{"formula": "InAlVCl6", "sg": "P-31c", "xc": "r2SCAN+U+rVV10 shifted to the HSE06 gap", "direct absorption onset at α = 1 μm⁻¹ [eV]": 3.93, "theoretical absorption onset relative to the band gap [eV]": 0.20, "direct absorption onset at α = 10 μm⁻¹ [eV]": 4.95, "optical absorption coefficient for vertical transitions at a wavelength of 589 nm [per μm]": 0.00, "ideal solar cell efficiency for a 0.5 μm thick absorber with direct absorption only [%]": 0.1}
{"formula": "BS", "sg": "#160", "xc": "r2SCAN+rVV10 shifted to the HSE06 gap", "direct absorption onset at α = 1 μm⁻¹ [eV]": 4.25, "theoretical absorption onset relative to the band gap [eV]": 1.30, "direct absorption onset at α = 10 μm⁻¹ [eV]": 4.74, "optical absorption coefficient for vertical transitions at a wavelength of 589 nm [per μm]": 0.00, "ideal solar cell efficiency for a 0.5 μm thick absorber with direct absorption only [%]": 0.0}
{"formula": "LaO₅SiTi", "sg": "#15", "xc": "r2SCAN+U shifted to the HSE06 gap", "direct absorption onset at α = 1 μm⁻¹ [eV]": 3.85, "theoretical absorption onset relative to the band gap [eV]": 0.84, "direct absorption onset at α = 10 μm⁻¹ [eV]": 4.09, "optical absorption coefficient for vertical transitions at a wavelength of 589 nm [per μm]": 0.00, "ideal solar cell efficiency for a 0.5 μm thick absorber with direct absorption only [%]": 1.0}
{"formula": "Cl₅INa₆", "sg": "#12", "xc": "r2SCAN+rVV10 shifted to the HSE06 gap", "direct absorption onset at α = 1 μm⁻¹ [eV]": 5.65, "theoretical absorption onset relative to the band gap [eV]": 0.10, "direct absorption onset at α = 10 μm⁻¹ [eV]": 6.90, "optical absorption coefficient for vertical transitions at a wavelength of 589 nm [per μm]": 0.00, "ideal solar cell efficiency for a 0.5 μm thick absorber with direct absorption only [%]": 0.0}
{"formula": "SrNH", "sg": "Pnma", "xc": "r2SCAN shifted to the HSE06 gap", "direct absorption onset at α = 1 μm⁻¹ [eV]": 3.48, "theoretical absorption onset relative to the band gap [eV]": 0.31, "direct absorption onset at α = 10 μm⁻¹ [eV]": 3.80, "optical absorption coefficient for vertical transitions at a wavelength of 589 nm [per μm]": 0.00, "ideal solar cell efficiency for a 0.5 μm thick absorber with direct absorption only [%]": 1.3}
{"formula": "BaMg₂O₇Zr₂", "sg": "#139", "xc": "r2SCAN shifted to the HSE06 gap", "direct absorption onset at α = 1 μm⁻¹ [eV]": 5.26, "theoretical absorption onset relative to the band gap [eV]": 0.57, "direct absorption onset at α = 10 μm⁻¹ [eV]": 5.83, "optical absorption coefficient for vertical transitions at a wavelength of 589 nm [per μm]": 0.00, "ideal solar cell efficiency for a 0.5 μm thick absorber with direct absorption only [%]": 0.0}
{"formula": "Ag₂F₅Fe", "sg": "#71", "xc": "r2SCAN+U shifted to the HSE06 gap", "direct absorption onset at α = 1 μm⁻¹ [eV]": 3.50, "theoretical absorption onset relative to the band gap [eV]": 0.09, "direct absorption onset at α = 10 μm⁻¹ [eV]": 3.65, "optical absorption coefficient for vertical transitions at a wavelength of 589 nm [per μm]": 0.00, "ideal solar cell efficiency for a 0.5 μm thick absorber with direct absorption only [%]": 1.3}
{"formula": "orthorhombic CrO₃Tm", "xc": "r2SCAN+U shifted to the HSE06 gap", "remark": "4f levels left out", "direct absorption onset at α = 1 μm⁻¹ [eV]": 4.68, "theoretical absorption onset relative to the band gap [eV]": 0.23, "direct absorption onset at α = 10 μm⁻¹ [eV]": 5.29, "optical absorption coefficient for vertical transitions at a wavelength of 589 nm [per μm]": 0.00, "ideal solar cell efficiency for a 0.5 μm thick absorber with direct absorption only [%]": 0.0}
{"formula": "H₉SrTc", "sg": "#194", "xc": "r2SCAN shifted to the HSE06 gap", "direct absorption onset at α = 1 μm⁻¹ [eV]": 4.93, "theoretical absorption onset relative to the band gap [eV]": 0.64, "direct absorption onset at α = 10 μm⁻¹ [eV]": 5.49, "optical absorption coefficient for vertical transitions at a wavelength of 589 nm [per μm]": 0.00, "ideal solar cell efficiency for a 0.5 μm thick absorber with direct absorption only [%]": 0.0}
{"formula": "Ga₅O₁₄TiY₃", "sg": "#150", "xc": "r2SCAN shifted to the HSE06 gap", "direct absorption onset at α = 1 μm⁻¹ [eV]": 4.96, "theoretical absorption onset relative to the band gap [eV]": 0.00, "direct absorption onset at α = 10 μm⁻¹ [eV]": 5.40, "optical absorption coefficient for vertical transitions at a wavelength of 589 nm [per μm]": 0.00, "ideal solar cell efficiency for a 0.5 μm thick absorber with direct absorption only [%]": 0.0}
{"formula": "AlPS₄", "sg": "#12", "xc": "r2SCAN+rVV10 shifted to the HSE06 gap", "direct absorption onset at α = 1 μm⁻¹ [eV]": 3.50, "theoretical absorption onset relative to the band gap [eV]": 0.51, "direct absorption onset at α = 10 μm⁻¹ [eV]": 4.09, "optical absorption coefficient for vertical transitions at a wavelength of 589 nm [per μm]": 0.00, "ideal solar cell efficiency for a 0.5 μm thick absorber with direct absorption only [%]": 1.3}
{"formula": "Br₃KSe", "sg": "#11", "xc": "r2SCAN+rVV10 shifted to the HSE06 gap", "direct absorption onset at α = 1 μm⁻¹ [eV]": 2.92, "theoretical absorption onset relative to the band gap [eV]": 0.15, "direct absorption onset at α = 10 μm⁻¹ [eV]": 3.01, "optical absorption coefficient for vertical transitions at a wavelength of 589 nm [per μm]": 0.00, "ideal solar cell efficiency for a 0.5 μm thick absorber with direct absorption only [%]": 5.3}
{"formula": "F₆SiZn", "sg": "#163", "xc": "r2SCAN shifted to the HSE06 gap", "direct absorption onset at α = 1 μm⁻¹ [eV]": 9.14, "theoretical absorption onset relative to the band gap [eV]": 0.69, "direct absorption onset at α = 10 μm⁻¹ [eV]": 9.53, "optical absorption coefficient for vertical transitions at a wavelength of 589 nm [per μm]": 0.00, "ideal solar cell efficiency for a 0.5 μm thick absorber with direct absorption only [%]": 0.0}
{"formula": "Ca₃N₆NpSc₂", "sg": "#12", "xc": "r2SCAN shifted to the HSE06 gap", "direct absorption onset at α = 1 μm⁻¹ [eV]": 2.87, "theoretical absorption onset relative to the band gap [eV]": 0.13, "direct absorption onset at α = 10 μm⁻¹ [eV]": 3.33, "optical absorption coefficient for vertical transitions at a wavelength of 589 nm [per μm]": 0.00, "ideal solar cell efficiency for a 0.5 μm thick absorber with direct absorption only [%]": 5.5}
{"formula": "SrInI3", "sg": "Cmcm", "xc": "r2SCAN+rVV10 shifted to the HSE06 gap", "direct absorption onset at α = 1 μm⁻¹ [eV]": 3.77, "theoretical absorption onset relative to the band gap [eV]": 0.28, "direct absorption onset at α = 10 μm⁻¹ [eV]": 4.16, "optical absorption coefficient for vertical transitions at a wavelength of 589 nm [per μm]": 0.00, "ideal solar cell efficiency for a 0.5 μm thick absorber with direct absorption only [%]": 0.3}
{"formula": "Cs₄Mo₅O₂₂P₂", "sg": "#20", "xc": "r2SCAN shifted to the HSE06 gap", "direct absorption onset at α = 1 μm⁻¹ [eV]": 4.88, "theoretical absorption onset relative to the band gap [eV]": 0.09, "direct absorption onset at α = 10 μm⁻¹ [eV]": 5.19, "optical absorption coefficient for vertical transitions at a wavelength of 589 nm [per μm]": 0.00, "ideal solar cell efficiency for a 0.5 μm thick absorber with direct absorption only [%]": 0.0}
{"formula": "NaO₄Rb₃Ti", "sg": "#14", "xc": "r2SCAN shifted to the HSE06 gap", "direct absorption onset at α = 1 μm⁻¹ [eV]": 5.61, "theoretical absorption onset relative to the band gap [eV]": 0.73, "direct absorption onset at α = 10 μm⁻¹ [eV]": 6.27, "optical absorption coefficient for vertical transitions at a wavelength of 589 nm [per μm]": 0.00, "ideal solar cell efficiency for a 0.5 μm thick absorber with direct absorption only [%]": 0.0}
{"formula": "Na₂Np₂O₇Rb", "sg": "#139", "xc": "r2SCAN shifted to the HSE06 gap", "direct absorption onset at α = 1 μm⁻¹ [eV]": 3.18, "theoretical absorption onset relative to the band gap [eV]": 0.17, "direct absorption onset at α = 10 μm⁻¹ [eV]": 3.54, "optical absorption coefficient for vertical transitions at a wavelength of 589 nm [per μm]": 0.00, "ideal solar cell efficiency for a 0.5 μm thick absorber with direct absorption only [%]": 2.3}
{"formula": "AlFeO₃", "sg": "#148", "xc": "r2SCAN+U shifted to the HSE06 gap", "direct absorption onset at α = 1 μm⁻¹ [eV]": 3.70, "theoretical absorption onset relative to the band gap [eV]": 0.22, "direct absorption onset at α = 10 μm⁻¹ [eV]": 4.09, "optical absorption coefficient for vertical transitions at a wavelength of 589 nm [per μm]": 0.00, "ideal solar cell efficiency for a 0.5 μm thick absorber with direct absorption only [%]": 0.7}
{"formula": "C₂₂H₃₀NiS₄", "sg": "#2", "xc": "r2SCAN+rVV10 shifted to the HSE06 gap", "direct absorption onset at α = 1 μm⁻¹ [eV]": 3.18, "theoretical absorption onset relative to the band gap [eV]": 0.15, "direct absorption onset at α = 10 μm⁻¹ [eV]": 4.84, "optical absorption coefficient for vertical transitions at a wavelength of 589 nm [per μm]": 0.00, "ideal solar cell efficiency for a 0.5 μm thick absorber with direct absorption only [%]": 0.7}
{"formula": "ClLuO₃Ra₂", "sg": "#129", "xc": "r2SCAN shifted to the HSE06 gap", "direct absorption onset at α = 1 μm⁻¹ [eV]": 5.58, "theoretical absorption onset relative to the band gap [eV]": 0.69, "direct absorption onset at α = 10 μm⁻¹ [eV]": 6.36, "optical absorption coefficient for vertical transitions at a wavelength of 589 nm [per μm]": 0.00, "ideal solar cell efficiency for a 0.5 μm thick absorber with direct absorption only [%]": 0.0}
{"formula": "MgS", "sg": "R3m", "xc": "r2SCAN shifted to the HSE06 gap", "direct absorption onset at α = 1 μm⁻¹ [eV]": 4.58, "theoretical absorption onset relative to the band gap [eV]": 0.05, "direct absorption onset at α = 10 μm⁻¹ [eV]": 5.48, "optical absorption coefficient for vertical transitions at a wavelength of 589 nm [per μm]": 0.00, "ideal solar cell efficiency for a 0.5 μm thick absorber with direct absorption only [%]": 0.0}
{"formula": "F₆RbScZn", "sg": "#74", "xc": "r2SCAN shifted to the HSE06 gap", "direct absorption onset at α = 1 μm⁻¹ [eV]": 7.49, "theoretical absorption onset relative to the band gap [eV]": 0.52, "direct absorption onset at α = 10 μm⁻¹ [eV]": 8.46, "optical absorption coefficient for vertical transitions at a wavelength of 589 nm [per μm]": 0.00, "ideal solar cell efficiency for a 0.5 μm thick absorber with direct absorption only [%]": 0.0}
{"formula": "C₁₆H₁₂Cl₂HgN₄O₂", "sg": "#2", "xc": "r2SCAN+rVV10 shifted to the HSE06 gap", "direct absorption onset at α = 1 μm⁻¹ [eV]": 3.48, "theoretical absorption onset relative to the band gap [eV]": 0.62, "direct absorption onset at α = 10 μm⁻¹ [eV]": 3.53, "optical absorption coefficient for vertical transitions at a wavelength of 589 nm [per μm]": 0.00, "ideal solar cell efficiency for a 0.5 μm thick absorber with direct absorption only [%]": 1.1}